According to HSE06+D3(BJ)//r²SCAN+rVV10, Mg_2/ML-WSe2 (ML = monolayer) (lowest form found, unreacted with the surface) (remark: the same calculation in r2SCAN+rVV10 missed its lab check) has a per-atom atomization energy of the supported cluster, to free atoms and the bare surface of 0.57 eV.
At the DFT-PBEsol level, the band of the Hf-Cl stretch of Cl bonded to Hf (the higher in wavenumber of 2 such; one mode per cell) at the reacting site after the step O-HfCl3* + N2H4 → O-HfCl2(NHNH2)* + HCl (earlier: HfCl4 binds at O-H and loses Cl as HCl) on (101)-oriented alpha-cristobalite SiO2 with 4.9 Q3 Si-OH surface sites per nm² (1.6 nm² cell) (remark: not checked against measurements; the product may have lower forms; less sure, as it couples to atoms that were held) shows an IR intensity per cell from the dynamic dipole normal to the surface of 16 km/mol.
At the PBE0-D3(BJ)//ωB97X-D3(BJ) level, gas-phase negative ion formation via e⁻ + ReO2F3 → ReO2F2⁻ + F (remark: not checked against measurements) shows a reaction threshold energy from thermochemistry at 0 K of 1.50 eV.
At the DFT-r2SCAN level, an O atom (bonded to 1 In and 2 Zn; 3.78 Å from the defect) at an O vacancy holding one H (charge -1; as H on metal; the missing O was bonded to 1 In and 2 Ga; nearest metals Ga at 1.6 Å, In at 1.6 Å, Ga at 2.2 Å, In at 3.1 Å and Ga at 3.6 Å) in non-crystalline InGaZnO4 formed by cooling at 3 kelvin per picosecond (remark: not checked against measurements; a learned potential made the glass; metals trap two of the electrons, and in HSE06 such forms are almost never as stable as charge +1; without the cell's charged background, about 0.2 eV higher per unit of positive charge; with the core hole its sign may differ) shows an initial-state O 1s binding energy relative to the average for oxygen in the defect-free film of -0.50 eV and an initial-state chemical shift of the O 1s XPS binding energy from the same atom's defect-free value of -0.23 eV.